* K2TiMoO6 (space group Amm2): DFT-PBEsol (remark: doubtful) orientationally averaged effective hole mass (harmonic average) 1.801 m_e
* HfZrS3Se (space group P3m1, trigonal): PBE+D3(BJ) orientationally averaged effective hole mass (harmonic average) 0.293 m_e, Voigt–Reuss–Hill shear modulus 27.79 GPa, Young's modulus (Voigt–Reuss–Hill average) 67.42 GPa, c11 135.3 GPa, c12 26.40 GPa
* Ge2SeTe, ultrathin sheet, uniaxial strain of +2% in the sheet plane, transverse to the shortest primitive vector: r2SCAN+rVV10 orientationally averaged effective hole mass (harmonic average) 0.163 m_e, strain-induced change in total energy 0.788 meV per atom, uniaxial membrane stress (negative in compression) 0.649 N/m
* ScInN2 (space group Pmm2, orthorhombic), (001)-plane biaxial strain: -1.5%: DFT-PBE (remark: doubtful) orientationally averaged effective hole mass (harmonic average) 0.485 m_e
* ceria (cerium(IV) oxide) (space group Fm-3m, cubic): MS2 orientationally averaged effective hole mass (harmonic average) 1.371 m_e
* InGa3Al2As6 (space group P3m1), -0.5% biaxial strain in the (11-20) plane: DFT-r2SCAN orientationally averaged effective hole mass (harmonic average) 0.226 m_e, strain-induced change in total energy 0.590 meV per atom, average in-plane stress (tensile positive) -0.768 GPa
* SrPbZr2O6 (space group Pmm2, orthorhombic), at 2.5 gigapascals: DFT-PBE (remark: doubtful) orientationally averaged effective hole mass (harmonic average) 1.911 m_e
* ZrSiN2O (space group Cc, monoclinic): DFT-r2SCAN (remark: doubtful) orientationally averaged effective hole mass (harmonic average) 2.028 m_e